## 3C-SiC (F$\bar{4}$3m), lithium incorporated on the silicon sublattice
DD-RSH-CAM results
distance between Li and its nearest neighbor C in the -2 charge state: 2.00 Å
off-center displacement of Li (charge state -2): 0.09 Å
distance between Li and its nearest neighbor C in the -3 charge state: 2.03 Å
off-center displacement of Li (charge state -3): 0.01 Å

## rutile TiO2 with 1 Sn for Ti in 8 formula units, (001) film at +2% biaxial strain, space group P-1
DFT (LDA) results
remark: not checked against measurements
strain energy relative to the unstrained cell: 27.0 meV per formula unit
average biaxial stress (+ tensile, − compressive): 6.5 GPa

## Cu (Fm-3m), Ni on Cu's site
RPBE results
remark: the same calculation in PBEsol missed its lab check
relaxation volume: -1.6 Å³
dE_f/dε for biaxial strain in the (111) plane, tension positive: 16 meV/%
strain coefficient of the formation energy for uniaxial stress along [100], tension positive: 2 meV/%

## oxygen-deficient Lu-doped rutile TiO$_2$ (2 Ti-site Lu and 1 O vacancy in 8 f.u.), lowest arrangement found, stress-free, space group Imm2, the ideal rutile cell's axes a ≤ b
DFT (LDA) results
remark: not checked against measurements
lattice constant a: 4.654 Å
cell parameter along the b axis: 4.654 Å
unit cell parameter c: 3.075 Å
cell volume per formula unit: 33.18 Å³
maximum lattice angle deviation from 90°: 4.6 deg

## intermediate minimum on the potential energy surface for the gas-phase ligand exchange MoO$_2$F$_2$ + BH$_3$ → MoH(O)$_2$F + BH$_2$F, singlet, with both the old and the new bonds
ωB97M-V//ωB97X-D3(BJ) results
remark: not checked against measurements
ΔH_298 with respect to the isolated reactants: -57.3 kJ mol⁻¹

## ferroelectric LiTaO3 (R3c), Mo on Li's site, with the pure elements as reservoirs
rev-vdW-DF2 with HSE06 band edges results
remark: an unsure finite-size correction; not checked against measurements
defect formation enthalpy with the Fermi energy at midgap: 1.12 eV
favored charge state for the Fermi level at the gap center: 4 e

## nitrogen-on-oxygen substitutional defect in amorphous indium-gallium-zinc oxide (In:Ga:Zn molar ratio of 2:1:1), at an O site originally bonded to Zn at 1.92 Å, Zn at 2.02 Å, In at 2.09 Å, In at 2.15 Å
hybrid DFT (HSE06) results
remark: a learned potential made the glass; not checked against measurements, and a related check on crystals missed; a single hole may be bound too weakly; one site in one model
(+/0) defect level below the bottom of the conduction band: 0.59 eV
(0/-) defect level below the bottom of the conduction band: 1.12 eV
(+/0) defect level above the top of the valence band: 1.63 eV
(0/-) defect level above the top of the valence band: 1.10 eV

## a-InGaZnO$_4$ obtained at a quenching rate of 270 K ps⁻¹, O atom (of a hydroxyl; neighbours Ga at 1.88 Å (which has 4 O), In at 2.24 Å (6 O), Zn at 2.25 Å (5 O); H at 1.001 Å; 1.0 Å from the defect) at interstitial H (charge +1; as a hydroxyl; nearest metals Ga at 2.3 Å, Ga at 2.7 Å, Zn at 2.7 Å, In at 2.8 Å and Zn at 3.0 Å)
HSE06 on r2SCAN geometries results
remark: such values missed their lab check; a learned potential made the glass; the sign means little, as η is near 1
NQCC C_Q for ¹⁷O: 4.83 MHz
η (EFG): 0.92

## C$_2$H$_6$_ad → 2 CH$_3$_ad on Al/Sc-terminated Al$_3$Sc(111)
harmonic transition-state theory on rev-vdW-DF2 results
remark: this method missed its lab check on barriers
log10 of the forward rate constant in s⁻¹ at 200 °C: -13.4
log10 of the forward rate constant in s⁻¹ at 300 °C: -8.7
log10 of the forward rate constant in s⁻¹ at 400 °C: -5.4
log₁₀(k_−1/s⁻¹), reverse step, per site with θ = 1 for each reacting adsorbate, T = 300 °C: -7.1
log10 of the probability of reaction per surface impingement from the gas at 300 °C: -20.7

## CH$_3$-terminated amorphous SiO$_2$ (4.1 Si-CH$_3$ nm⁻²), surface Si atom (bonded to 2 O and C, and to Cl of the adsorbate; 1.9 Å below the adsorbate-free surface's top heavy atom) beside reacted HfCl4 (split into Cl3Hf (on O) and Cl (on Si)), coverage 0.69 per nm²
HSE06 ΔSCF on r2SCAN+rVV10 geometries results
remark: its lab check passed, but had no case like this; one small patch, and a learned potential made the glass; other products may be lower
Si 2p3/2 binding energy (referenced to the vacuum level of the adsorbate-free surface, calibrated to one measured line): 107.64 eV
ΔBE(Si 2p3/2) vs. the substrate peak: -0.46 eV

## corundum (Al$_2$O$_3$), hydrogen in an interstitial position adjacent to silicon incorporated on the aluminum sublattice, charge +1, spin 1/2, about C1 symmetry, nucleus: H with 2 Al at 1.91 to 1.96 Å and 6 O at 2.01 to 2.06 Å, part of the defect and with the most spin
hybrid DFT (HSE06) results
remark: this charge is never the stable one
isotropic component of the ¹H hyperfine tensor: 1416 MHz
¹H anisotropic hyperfine constant b (A∥ = a + 2b): 8.21 MHz
integrated spin magnetization in the atom's Voronoi volume: 0.661 electrons
local s-channel spin population (PAW-sphere projection): 0.368 electrons
p-projected spin magnetization within the atom's PAW sphere: 0.001 electrons

## the gas-phase dissociative ionization e⁻ + SiMe(CF3) → Si(CF3) + CH3⁺ + 2 e⁻
B2GP-PLYP-D3(BJ)//ωB97X-D3(BJ) results
remark: not checked against measurements
0 K thermochemical threshold energy: 12.96 eV

## the gas-phase ligand exchange ZnCl2 + SiH3N(CH3)2 → Zn(N(CH3)2)Cl + SiH3Cl
ωB97X-D3(BJ) results
r_Zn–N (new bond in product 1): 1.80 Å
Zn–N Mayer bond order in the first product (new bond): 1.05
Hirshfeld charge of Zn in the first product: 0.55 e
distance between the newly bonded Si and Cl atoms in the second product: 2.05 Å
BO_Mayer(Si–Cl) of the new bond in product 2: 1.13
Hirshfeld partial charge q(Si) in the second product: 0.34 e

## Ar–Br pair (neutral atoms, isolated), lowest electronic state found, positive if the Br end is positive
scalar-relativistic r2SCAN results
μ(R = 1.1 Å): 0.16 D
μ(R = 1.2 Å): 0.06 D
μ(R = 1.3 Å): 0.16 D
μ(R = 1.4 Å): 0.52 D
μ(R = 1.5 Å): 1.09 D
μ(R = 1.6 Å): -1.24 D

## amorphous indium gallium oxide (1:5 In:Ga) with one O replaced by N, at an O site originally bonded to Ga at 1.83 Å, Ga at 1.95 Å, Ga at 1.95 Å
DD-PBE0 results
remark: a learned potential made the glass; not checked against measurements, and a related check on crystals missed; a single hole may be bound too weakly; one site in one model
(+/0) defect level below the bottom of the conduction band: 1.63 eV
(0/-) defect level below the bottom of the conduction band: 0.95 eV
(+/0) defect level above the top of the valence band: 2.69 eV
(0/-) defect level above the top of the valence band: 3.37 eV

## (benzene)(1,3-cyclohexadiene)ruthenium adsorbed on amorphous Si2N2O with 1.7 NH2, 3.4 OH and 3.4 NH per nm², coverage 0.85 per nm², intact
ωB97M-V//r2SCAN+rVV10 results
remark: not checked against measurements; one small patch, and a learned potential made the glass; the surface is metastable, as it has a lower form
electronic adsorption energy ΔE$_{ads}$, exothermic negative: -1.00 eV